First-principles data

According to r2SCAN+D3(BJ), the neutral point defect V_Au in Au2In6Sn [#164] (36 atoms per supercell) has an average DOS within approximately ±0.4 eV of the Fermi level of 0.348 states/eV per atom. According to r²SCAN, the point defect Zn_Pd (site 4 of 4) in Pd9GaSn2 [#123] (with 2.78% zinc) has an average DOS within approximately ±0.4 eV of the Fermi level of 0.410 states/eV per atom.